DFT results

## In2SnBr6 [R3], (11-20) surface plane
r2SCAN+rVV10 results
electron affinity (semilocal DFT): 4.13 eV
ionization potential (semilocal DFT): 6.55 eV

## Mn6ZnGaN2 [P4/mmm]
r2SCAN meta-GGA results
modulus of rigidity: 69 GPa
modulus of elasticity: 171 GPa

## MgPd2Cu [I4/mmm], (101) surface
r2SCAN meta-GGA results
E_surf: 1.6 J m⁻²

## NiAs-type MgTe [P63/mmc], Cu on Mg's site
r2SCAN+rVV10, against HSE06's band edges results
acceptor ionisation energy (EA − EV): 0.51 eV
depth of the defect's deepest level from the nearer band edge: 0.51 eV
defect luminescence band maximum: 0.58 eV
classical energy barrier to non-radiative capture at the defect: 0.20 eV

## AgIn8As7S32 [P1]
r2SCAN+rVV10 results
mass per unit volume: 3.54 g/cm^3
energy above the convex hull of competing phases: 167 meV per atom
atomisation energy per atom: 3.23 eV/atom

## Hf2GaN [P6_3/mmc], dilute Au solute
r2SCAN meta-GGA results
ΔH_sol(Au): -0.32 eV
enthalpy of dissolution per Au atom at saturation: 0.31 eV
Au impurity relaxation volume Ω_rel: 3.0 Å3

## ScSbS3 [P2_1/m], (001) surface plane
the study of adsorption in HSE06 (starting from r2SCAN+rVV10's structures) results
HSE06 adsorption energy of O: 2.16 eV
HSE06 adsorption energy of S: 1.03 eV
HSE06 adsorption energy difference ΔE_O* − ΔE_S*: 1.13 eV

## ordered In0.875Al0.125As [F-43m]
HSE06 with spin-orbit coupling where it matters, averaged at 300 K, over all directions results
avg. mh* at the HSE06 level: 0.49 m₀

## LiGeTaO5 [C2/c], (11-2) surface
r2SCAN meta-GGA results
ionisation energy: 7.8 eV

## Heusler Co2FeSi, (110) surface plane
r2SCAN meta-GGA results
work function φ: 4.9 eV

## Sr7Cu8InO16 [I-4m2]
r2SCAN+U results
formation energy: -1.9 eV/atom

## Dy13Tl2 [C2/m]
r2SCAN meta-GGA results
remark: 4f levels left out
calculated electronic band gap: 0.0 eV